## HfZrTiNi₃PdAs₄ (space group Pm)
DFT (r2SCAN) results
plasma frequency ωp: 0.86 eV
vF,rms: 1.86 ×10⁵ m/s
resistivity–mean free path product (ρλ): 132 ×10⁻¹⁶ Ω m²
minimum unscreened plasma frequency: 0.60 eV
maximum plasma frequency: 1.05 eV
figure of merit ρλ along the optimal transport axis: 84.1 ×10⁻¹⁶ Ω m²

## SrPd₂Ag₄ (space group I4/mmm)
DFT (r2SCAN) results
imaginary part of the dielectric constant due to interband transitions at 0.5 eV: 39
imaginary part of the dielectric constant due to interband transitions at 0.75 eV: 40
imaginary part of the dielectric constant due to interband transitions at 1 eV: 40
imaginary part of the dielectric constant due to interband transitions at 1.25 eV: 28
imaginary part of the dielectric constant due to interband transitions at 1.5 eV: 23
imaginary part of the dielectric constant due to interband transitions at 2 eV: 12

## Pd₅AuIn₃ (space group P6₃/mcm)
DFT (r2SCAN) results
D(EF): 0.33 per eV per atom

## Co₃Rh₂Pt₂ (space group C2/m)
DFT (r2SCAN) results
density of states at the Fermi level with spin-orbit coupling: 0.94 per eV per atom
spin-orbit-corrected cohesive energy E_coh: 5.01 eV atom⁻¹

## La3Ni8Au (space group R3m)
DFT (r2SCAN) results
mean Bader basin volume V_Bader of La: 18.7 Å3
mean Bader basin volume V_Bader of Ni: 13.6 Å3
mean Bader basin volume V_Bader of Au: 20.4 Å3

## YMn2B6 (space group Immm)
DFT (r2SCAN) results
shear modulus μ: 179 GPa
E-modulus: 416 GPa
Poisson's ratio: 0.16
D_calc: 5.34 g/cm3
K: 205 GPa
universal anisotropy factor AU: 0.22

## TlHF₃ (space group C2/c)
hybrid DFT (HSE06) results
theoretical direct gap Eg^dir: 2.71 eV
bandgap calculated with spin–orbit coupling (SOC): 2.66 eV
theoretical minimum direct band gap with spin-orbit coupling: 2.71 eV

## La₂Ru₂Si₂C (space group C2/m)
DFT (r2SCAN) results
shortest Ru–C distance: 1.89 Å
shortest Ru–Si distance: 2.38 Å
shortest La–C distance: 2.79 Å